CH3CH2OH(ads) → CH3CHOH(ads) + H(ads) on the Rh(111) surface | RPBE//rev-vdW-DF2 | reaction barrier measured from the adsorbed reactant: 0.73 eV | E_TS relative to the gas-phase reactant: 0.78 eV
scission of surface-bound Ti(NH2)Br into surface-bound TiBr and NH2 on the N/Ti termination of TiN(100) | r2SCAN+rVV10//rev-vdW-DF2 (remark: the same calculation in rev-vdW-DF2 missed its lab check) | reaction barrier measured from the adsorbed reactant: 2.04 eV
I atom transfer from adsorbed Al(CH3)I to the Al-terminated Al3Ti(110) surface, leaving Al(CH3)* | RPBE//rev-vdW-DF2 | reaction barrier measured from the adsorbed reactant: 0.04 eV
splitting of surface-bound CH3C(O)2CHC(CH3)O into surface-bound acac and one O adatom on the (110) face of molybdenum, acac: acetylacetonate | rev-vdW-DF2 (remark: this method missed its lab check) | reaction barrier measured from the adsorbed reactant: 0.04 eV
CH2C(O)O(ads) → CHC(O)O(ads) + H(ads) on the Ru(10-15) surface | optB88-vdW//rev-vdW-DF2 (remark: the same calculation in rev-vdW-DF2 missed its lab check) | reaction barrier measured from the adsorbed reactant: 0.75 eV
CH2CH(ads) → CH2C(ads) + H(ads) on Al-terminated θ-phase CuAl2(001) | rev-vdW-DF2 (remark: this method missed its lab check) | reaction barrier measured from the adsorbed reactant: 1.23 eV
the reaction Ir(acac)(CO)2* → Ir(CH3C(O)CC(CH3)O)(CO)2* + H* on Ir(111) precovered with 1.2 acac per nm², 1.61 nm² cell, acac: acetylacetonate | RPBE//rev-vdW-DF2 | reaction barrier measured from the adsorbed reactant: 1.18 eV | E_TS relative to the gas-phase reactant: 0.85 eV | coverage-induced shift of the transition-state energy from its clean-surface value, both relative to the gas phase: 0.28 eV
dissociation of adsorbed SiClCH2CHCH2 into adsorbed SiCH2CHCH2 and Cl on the Ni/Si-terminated NiSi(111) surface | optB88-vdW//rev-vdW-DF2 (remark: the same calculation in rev-vdW-DF2 missed its lab check; the surface itself rearranges) | reaction barrier measured from the adsorbed reactant: 0.29 eV
elementary step Mo(NH)I2* → Mo(HI)NI* on β-Mo2N(001) with Mo/N termination | optB88-vdW//rev-vdW-DF2 (remark: the same calculation in rev-vdW-DF2 missed its lab check; the program warned about an electronic state; only an estimate, as no saddle converged; a reactant or product has no intact minimum) | reaction barrier measured from the adsorbed reactant: 2.52 eV
reaction Ta((CH3)3CN)(NH3)* → Ta((CH3)3CN)* + NH3* on N-terminated ε-TaN(10-11) | RPBE//rev-vdW-DF2 (remark: the barrier may be too low, as DFT didn't follow the whole path) | reaction barrier measured from the adsorbed reactant: 0.45 eV
the reaction Ta(CH2)* → Ta* + CH2* on Si-terminated TaSi2(10-12) | optB88-vdW//rev-vdW-DF2 (remark: the same calculation in rev-vdW-DF2 missed its lab check; the barrier may be too low, as DFT didn't follow the whole path) | reaction barrier measured from the adsorbed reactant: 1.02 eV
CH2C(C)CH(ads) → CH2CC(ads) + CH(ads) on Si-terminated t-MoSi2(112) | RPBE//rev-vdW-DF2 (remark: the surface itself rearranges) | reaction barrier measured from the adsorbed reactant: 2.04 eV
the reaction CHOH* → CH* + OH* on Al/Ir-terminated IrAl(110) | r2SCAN+rVV10//rev-vdW-DF2 (remark: the same calculation in rev-vdW-DF2 missed its lab check) | reaction barrier measured from the adsorbed reactant: 0.51 eV
CH3C(CH3)(O)NC(CH3)N(ads) → CH3C(CH3)NC(CH3)N(ads) + O(ads) on the Cu(111) surface | optB88-vdW//rev-vdW-DF2 (remark: the same calculation in rev-vdW-DF2 missed its lab check) | reaction barrier measured from the adsorbed reactant: 0.72 eV
the reaction SiCl2N(C(CH3)(NCH(CH3)2))(CH(CH3)2)* → iPr-amd* + SiCl2* on Si-terminated CoSi2(111), iPr-amd: N,N'-diisopropylacetamidinate | optB88-vdW//rev-vdW-DF2 (remark: the same calculation in rev-vdW-DF2 missed its lab check) | reaction barrier measured from the adsorbed reactant: 1.05 eV
the reaction AlH(acac)* → AlH* + acac* on Al/Sc-terminated Al3Sc(111), acac: acetylacetonate | rev-vdW-DF2 (remark: this method missed its lab check; DFT didn't follow the whole path) | reaction barrier measured from the adsorbed reactant: 0.67 eV